Crystal; Symmetry; Case; Theory; Result
Tm4Ir7Ge6; Im-3m; -; DFT (r2SCAN); volume 16.8 Å³ per atom
Na2HgTe2; Ibam; (101) surface; band alignment in G0W0 (on r²SCAN's bands); "ionisation energy by G0W0 5.61 eV; electron affinity by G0W0 at the most stable face 4.04 eV"